- Sr2ScO3F (P4/nmm, tetragonal): GGA-PBEsol lowest zone-centre optic mode frequency (negative when imaginary) 49.41 cm^-1
- Ga2TaSbO8 (Cmmm, orthorhombic), Ge on the Ga site, 1 of 8 replaced: HSE06 hybrid DFT (remark: doubtful) total magnetic moment per cell 0.000 Bohr magnetons, largest local magnetic moment (spin contribution) 0.000 Bohr magnetons
- Zn3CuS4 (P-43m, cubic): PET-OMAD-S (machine-learned potential) K0 78 GPa
- ZnAl2O4 spinel (Fd-3m, cubic), Nb on the Al site, 1 of 8 replaced: r2SCAN meta-GGA a-axis lattice constant 8.186 Å, avg. dopant–NN distance (6 neighbors) 2.121 Å, change in cell volume per atom 3.899 %
- TaPtSe3Te (Cm, monoclinic), 2D form, 3L: r2SCAN+SOC calculated band gap 0.00 eV
- ScSCl (Pmmn, orthorhombic), Sn on the Sc site, 1 of 8 replaced: r2SCAN meta-GGA total magnetic moment per cell 0.996 Bohr magnetons, largest local magnetic moment (spin contribution) 0.269 Bohr magnetons
- BeZnGe2As4 (I-42m, tetragonal), Te on the As site, 1 of 16 replaced: HSE06 hybrid DFT calculated largest energy gap near the Fermi level 0.373 eV, calculated energy separation between the highest filled and lowest empty states 0.000 eV
- VSeSH (Pm, monoclinic): HSE12 median optical transition energy 4.500 eV
- TiMnRhGe (F-43m, cubic): BEEF-vdW (remark: doubtful: the gap is so narrow that the bands may be inverted) hole effective mass mh* harmonically averaged over directions 0.243 mₑ
- Ni4ZnAl (C2/m), (100) surface, 7.6 Å film: HSE06 hybrid DFT density of electronic states g(E) within roughly 0.2 eV on either side of the Fermi level 0.612 states/eV per atom
- Sr2AuGe3 (Fmmm, orthorhombic), neutral missing Sr atom (next to 4 Au and 8 Ge), 24-atom simulation cell, with respect to the elemental phases: rMS-RPBEl (remark: doubtful: it includes the strain energy of another functional's geometry) defect formation enthalpy ΔHf 2.99 eV
- Ti4CP2N (P-3m1, trigonal), (11-20) facet, 7.8 Å thick film: HSEsol density of electronic states g(E) within roughly 0.2 eV on either side of the Fermi level 0.299 states/eV per atom
- RhNiAl (Fmmm, orthorhombic): r2SCAN meta-GGA a-axis lattice constant 5.283 Å, b lattice parameter 7.744 Å, c-axis lattice parameter 8.777 Å, density 6.976 g/cc, mean NN distance 2.428 Å, mean interatomic distance between nickel and its 10 nearest neighbouring atoms 2.744 Å
- Ta2Nb6AsP7 (Pm, monoclinic), neutral Ta-on-Nb antisite defect (site 2 of 6), 32-atom simulation cell, with respect to the elemental phases: optB86b-vdW (remark: doubtful: it includes the strain energy of another functional's geometry) defect formation enthalpy ΔHf 0.17 eV
- LiBC (P-6m2, hexagonal): GAM atomic volume 7.7 Å^3/atom
- MnIrCl6 (C2, monoclinic), 2D form, 1 monolayer: r2SCAN+rVV10 net spin moment 0.50 μB/atom